Computed values

formula  space group  system  theory  remark  result
Ru$_8$Sn  I4/mmm  -  DFT-PBEsol  -  energy of formation 0.07 eV/atom
Cs$_2$LiRhF$_6$  Fm$\bar{3}$m  -  DFT-HSE06  -  volume 16.0 Å³/atom
AuAlSnSe$_4$  I$\bar{4}$  -  MACE-MPA-0 (machine-learned potential)  -  energy of formation -0.45 eV/atom
Cd$_2$Zn$_2$Se$_3$Te  P3m1  -  PET-MAD-S 1.6 (machine-learned potential)  -  lowest optical phonon at the zone centre (negative if imaginary) 27.67 cm⁻¹
C$_4$H$_6$  C2/m  -1.5% biaxial strain in the (001) plane  DFT (LDA)  doubtful  hole mass (harmonic mean over directions) 1.097 m_e
Mg$_2$Pd$_5$Ag$_3$Au$_2$  Cm  -  TM  -  volume 15.8 Å³/atom
K$_2$TlScCl$_6$  P4/mmm  -  DFT-r2SCAN  -  volume 33.2 Å³/atom
VNbTaO$_6$  P4$_2$nm  spins alternating (001) planes  DFT-PBEsol  -  net moment 0.00 μB/atom
Zr3Sc3Rh4In6  Amm2  at 16 GPa  DFT-r2SCAN  -  longest distance from Sc to its first shell of neighbours 3.159 Å; change in volume -10.55 %
ZnInBiTe  R3m  -  DFT-PBEsol  -  volume 33.0 Å³/atom
Ti$_3$In$_5$  Pmmm  -  PET-OMat-S (machine-learned potential)  -  energy of formation -0.10 eV/atom
TaNb$_2$Ni$_2$Al$_7$  Cm  +2% biaxial strain in the (100) plane  DFT-PBEsol  -  density of states within about 0.4 eV of the Fermi level 0.640 states/eV per atom; energy relative to the unstrained cell 10.39 meV/atom; mean in-plane stress, positive in tension 5.444 GPa
VNi5  Cmmm  +3% uniaxial strain along [001]  WC  -  density of states within about 0.2 eV of the Fermi level 1.079 states/eV per atom
Pb$_2$ScBiO$_6$  Fm$\bar{3}$m  -  DFT-HSE06  -  volume 14.1 Å³/atom
YInTi2O7  Imma  -  DFT-HSE06  doubtful  hole mass (harmonic mean over directions) 0.959 m_e
ZrCrIr$_6$  P4/mmm  -  DFT-PBEsol  -  density of states within about 0.2 eV of the Fermi level 0.677 states/eV per atom; spin polarisation near the Fermi level 23.75 %; largest spin moment on one atom 0.925 μB; magnetocrystalline anisotropy (positive for an easy axis) -0.176 meV/atom; magnetocrystalline anisotropy per volume (positive for an easy axis) -1.959 MJ/m³; orbital moment of the most magnetic element 0.016 μB
C$_2$H$_5$N$_{11}$O$_2$  P$\bar{1}$  at 1.5 GPa  DFT (LDA)  doubtful  hole mass (harmonic mean over directions) 6.650 m_e
Cu$_7$Ag  P$\bar{6}$m2  +1.5% biaxial strain in the (10-10) plane  MACE-MPA-0 (machine-learned potential)  -  energy relative to the unstrained cell 3.146 meV/atom; mean in-plane stress, positive in tension 2.568 GPa
SmYCo  Immm  -  DFT-PBEsol  doubtful  net moment 1.99 μB/atom
Hf$_2$Zr$_2$NbS$_{10}$  P3m1  -  r²SCAN+D3(BJ)  -  volume 21.8 Å³/atom
TaNb3As2P2  Cm  +1.5% biaxial strain in the (001) plane  DFT-r2SCAN  -  lattice constant a 12.25 Å; lattice constant b 3.443 Å; lattice constant c 6.723 Å; density 8.201 g/cm³; mean distance to the nearest neighbour 2.566 Å; shortest distance from P to its first shell of neighbours 2.532 Å
YTiMoIr2  I-4m2  -  HSE03  -  theoretical band gap 0.00 eV
LaYCN$_2$O$_2$  P3m1  -  DFT-HSE06  -  mean electron mass 0.84 m_e
VTl2F4  I4/mmm  -  PET-OMat-S (machine-learned potential)  -  elastic constant C44 1.63 GPa; Poisson's ratio (Hill average) 0.396